{"formula": "ordered Zn₀.₅Cd₀.₅O₂", "sg": "#14", "xc": "WC", "remark": "doubtful: it includes the strain energy of another functional's geometry", "energy of formation [eV/atom]": -0.64}
{"formula": "LaAcCs₂S₄", "sg": "#10", "xc": "DFT (r2SCAN)", "energy of formation [eV/atom]": -2.20}
{"formula": "Ge3S3Se2Te", "sg": "P3m1", "xc": "rVV10", "energy of formation [eV/atom]": -0.15}
{"formula": "RuMoTi₂", "sg": "#225", "xc": "vdW-DF-C09", "energy of formation [eV/atom]": -0.42}
{"formula": "Rh₂Nb", "sg": "#63", "xc": "hybrid DFT (HSE06)", "energy of formation [eV/atom]": -0.58}
{"formula": "SrSi2-type BaSi₂", "xc": "DFT (r2SCAN)", "energy of formation [eV/atom]": -0.43, "lab value": "BaSi2 (Pnma): formation enthalpy = -36.6 kcal/mol (298 K)"}
{"formula": "VTaN₂", "sg": "#157", "xc": "SevenNet-0 (machine-learned potential)", "energy of formation [eV/atom]": -0.85}
{"formula": "V₅TaN₃", "sg": "#8", "xc": "PET-OMat-S (machine-learned potential)", "energy of formation [eV/atom]": -0.97}